crystal; symmetry; system; observed; functional; remark; formation energy [eV atom⁻¹]
TiTaSi4; Amm2; -; -; DFT (PBE); doubtful: it includes the strain energy of another functional's geometry; -0.41
rock-salt PbSe; Fm-3m; started as rocksalt; formation enthalpy -23.9 kcal/mol (298 K); MACE-MPA-0 (machine-learned potential); doubtful: it includes the strain energy of another functional's geometry; -0.57
MgHg2Zn3Se6; P31m; -; -; DFT (LDA); -; -0.57
Na2TaNbO6; R3; -; -; DFT (PBE); -; -2.56
BaHgPbSe3; P-6; -; -; DFT (PBEsol); doubtful: it includes the strain energy of another functional's geometry; -0.45
Ge2S3Se; P3m1; -; -; PBE+D3(BJ); -; -0.28
Fe3Co3AsP2; Pm; -; -; DFT (PBE); -; -0.40
TiAgGa2; Fm-3m; -; -; DFT (PBE); -; -0.07
Hf2ZrC3; P2/m; -; -; DFT (PBE); -; -1.01
Hg5S3Se2; I-4m2; -; -; DFT (LDA); doubtful: it includes the strain energy of another functional's geometry; -0.23
BiRuO3; R3m; -; -; DFT (r2SCAN); -; -0.98
GaTe; R3m; -; GaTe (C2/m): formation enthalpy -78 kJ/mol (298 K, calorimetry); r2SCAN+D3(BJ); -; -0.42
In4NAs2Sb; Pmm2; -; -; PET-OMAD-S (machine-learned potential); -; 0.04
AuSb4; Ccce; -; -; PET-MAD-S 1.6 (machine-learned potential); doubtful: it relaxed to a cell whose proportions differ from the given one's by over 8%; 0.14
ErCoSi3; Cmmm; -; -; DFT (PBE); -; -0.65
Ag2LiScCl6; Fm-3m; -; -; DFT (LDA); -; -1.25
ScRuFe2O6; R3; -; -; DFT (PBEsol); -; -1.84
Zn3InAlO6; R3m; -; -; DFT (r2SCAN); -; -2.05
PbZnSSe; P4/mmm; -; -; SCAN; doubtful: it includes the strain energy of another functional's geometry; -0.39
In2Ga3BSb6; Pmm2; -; -; DFT (PBEsol); -; 0.06
NiAg2Zn; P4/mmm; -; -; MACE-MPA-0 (machine-learned potential); -; 0.04
Ni4HCl; P2/m; -; -; DFT (PBEsol); doubtful: it includes the strain energy of another functional's geometry; 0.19
ZrTiSe4; P21/m; -; -; DFT (LDA); -; -1.19
CsLiS2; P3m1; -; -; DFT (LDA); doubtful: it includes the strain energy of another functional's geometry; -0.92
RuCo; Cm; -; -; DFT (PBE); doubtful: it includes the strain energy of another functional's geometry; 0.20
MgZn3S4; Pmn21; -; -; PBE+D3(BJ); doubtful: it includes the strain energy of another functional's geometry; -1.04
NbReS4; P-3m1; -; -; PBE+D3(BJ); -; -0.80
Sc3Ge2Cl; P-3m1; -; -; PET-OMAD-S (machine-learned potential); -; -1.01
BeZnSeTe; P3m1; -; -; WC; -; -0.33
K2Li8TaNbO10; P1; -; -; DFT (PBE); doubtful: it includes the strain energy of another functional's geometry; -2.28
AgAlOSe; Pmm2; -; -; r2SCAN+D4; doubtful: it includes the strain energy of another functional's geometry; -0.88
MgZn2O3; P3m1; -; -; DFT (LDA); -; -2.00